{"formula": "cubic LuHgF3", "sg": "No. 221", "xc": "HSE06", "calculated lowest direct bandgap [eV]": 4.33, "density [g cm⁻³]": 8.37, "energy above the convex hull of competing phases [meV atom⁻¹]": 201}
{"formula": "Fe2VO4", "sg": "Imma", "xc": "r²SCAN+U+rVV10", "density [g cm⁻³]": 5.04, "energy above the convex hull of competing phases [meV atom⁻¹]": 7}